DFT results

revTPSS run on BaPbMo2O8 in I-4 (remark: doubtful: it includes the strain energy of another functional's geometry) finished: alloy formation enthalpy from the I41/a parent compounds BaMoO₄ and PbMoO₄ = 8.457 meV/atom